Calculated properties

vdW-DF-C09 gives ordered Al0.375In0.625 [Amm2] an enthalpy of formation of 0.15 eV per atom. GGA-PBEsol predicts that CrGeF6 [P-1] (in the unit cell of CuGeF6) has a lowest zone-centre optic mode frequency (negative when imaginary) of 106.4 cm^-1. Measurements on unstrained CdS (hexagonal, P63mc) find an electron mobility of 300 cm²/(V s) (300 K). Measurements on unstrained CdS (wurtzite, P63mc) find a hole mobility of 50 cm²/(V s) (300 K). PBEsol on HSE06 bands+SOC predicts that wurtzite CdS [P63mc] (+1.5% biaxial strain in the (0001) plane) has a directionally averaged electron mobility at room temperature of 364.9 cm² V⁻¹ s⁻¹, an average in-plane electron mobility at room temperature (strain plane) of 373.8 cm² V⁻¹ s⁻¹, a cross-plane electron mobility (normal to the strained plane, 300 K) of 347.0 cm² V⁻¹ s⁻¹, an orientation-averaged mobility of holes at room temperature of 27.03 cm² V⁻¹ s⁻¹, an average hole drift mobility in the plane of strain at room temperature of 20.45 cm² V⁻¹ s⁻¹ and a 300 K hole mobility in the direction normal to the strained plane of 40.18 cm² V⁻¹ s⁻¹. MACE-MPA-0 (machine-learned potential) gives LaCuSe2 [Pmma] (remark: without LO-TO splitting) a highest Γ-point phonon frequency of 297 cm^-1.